DFT results

Crystal & Symmetry & Case & Method & Result \\
\hline
Hg2MgZnSe2Te2 & Pmm2 & 2 + 2 superlattice & DFT (PBE) & mean distance from Mg to its 4 nearest neighbours 2.701 Å \\
monoclinic SrMgZnN$_{2}$ & P2/c & 2/2 SL & DFT (PBE) & mean distance from Mg to its 4 nearest neighbours 2.172 Å; mean distance from Zn to its 4 nearest neighbours 2.188 Å \\
monoclinic MgSnSe$_{2}$ & Pm & - & DFT (PBEsol) & mean distance from Mg to its 4 nearest neighbours 2.591 Å \\
triclinic Mg$_{2}$Zn$_{2}$S$_{2}$SeTe & P1 & 2/2 SL & DFT (PBE) & mean distance from Mg to its 4 nearest neighbours 2.584 Å \\